First-principles data

Q: What does r2SCAN meta-GGA give for hexagonal GaAuMg (P-62m)?
A: The shear modulus μ is 34 GPa and the modulus of elasticity in tension is 90 GPa.

Q: What does r2SCAN+rVV10 give for monoclinic C3AsN3F8(2 0 -1) (C2/c)?
A: The surface energy γ is 0.1 J m⁻².